DFT results

According to MS2, VNbC2 in No. 166 (remark: doubtful: it includes the strain energy of another functional's geometry) has an energy of formation of -0.47 eV per atom.
According to r²SCAN, MgGaBi in No. 216 has an energy of formation of -0.03 eV per atom.
At the HSE06+D3(BJ) level, AsSeBr in No. 11 shows an energy of formation of -0.36 eV per atom.
At the r²SCAN level, Zr2AgZn6 in No. 191 shows an energy of formation of -0.21 eV per atom.
According to GGA-PBEsol, Cs2KRhCl6 in No. 225 has an energy of formation of -1.55 eV per atom.
At the r2SCAN+D3(BJ)-ATM level, Sr2Sn3O8 in No. 12 shows an energy of formation of -2.36 eV per atom.
According to HSE, ZrIrCuIn in No. 216 has an energy of formation of -0.54 eV per atom.
At the HSE level, TaW2Nb in No. 6 shows an energy of formation of -0.05 eV per atom.
According to r2SCAN+SOC, La2ZnAgGe2 in No. 187 has an energy of formation of -0.71 eV per atom.
According to HSE, Sc2Pd2AgAu in No. 38 has an energy of formation of -0.83 eV per atom.
According to PET-OMAD-S+D3(BJ) (machine-learned potential), CsRbIn2I6 in Cm has an energy of formation of -1.18 eV per atom.
At the RPA@r2SCAN level, MgSnO3 in P21/m shows an energy of formation of -2.16 eV per atom.
At the GGA-PBEsol level, Gd2MnCo2 in No. 71 (remark: not the ground state) shows an energy of formation of -0.08 eV per atom.
At the r²SCAN level, Mg2Zn2SnGeO8 in No. 12 shows an energy of formation of -2.13 eV per atom.
According to GGA-PBEsol, BaAgSbSe3 in P21/m has an energy of formation of -0.83 eV per atom.
According to r2SCAN+rVV10, NiFe3 in Pmmm (remark: doubtful: it includes the strain energy of another functional's geometry) has an energy of formation of 0.03 eV per atom.